DFT results

When a-Sn-Zn-O (Sn:Zn = 1:2) containing an H_i defect (S6 (154-atom structural model)) is calculated with HISS (remark: a learned potential made the glass; the activation energy is too high, to judge by measurements on In-Ga-Zn oxides), the long-range migration barrier from the lowest-energy site, charge state +1 is 1.35 eV.
We ran HISS on amorphous indium gallium zinc oxide (In:Ga:Zn = 1:4:1 in atomic ratio) with interstitial hydrogen (S6 (174-atom structural model)) (remark: a learned potential made the glass; the activation energy is too high, to judge by measurements) and found that its long-range migration barrier from the lowest-energy site, charge state +1 is 1.39 eV.
When amorphous indium tin zinc oxide (In:Sn:Zn = 1:1:1 in atomic ratio) with interstitial hydrogen (S5 (150-atom structural model)) is calculated with HISS (remark: a learned potential made the glass; the activation energy is too high, to judge by measurements on In-Ga-Zn oxides), the long-range migration barrier from the lowest-energy site, charge state +1 is 1.67 eV.
When amorphous indium gallium zinc oxide (In:Ga:Zn = 1:3:6 in atomic ratio) with interstitial hydrogen (S1 (154-atom structural model)) is calculated with r2SCAN (remark: a learned potential made the glass; the activation energy is too high, to judge by measurements), the long-range migration barrier from the lowest-energy site, charge state +1 is 1.18 eV.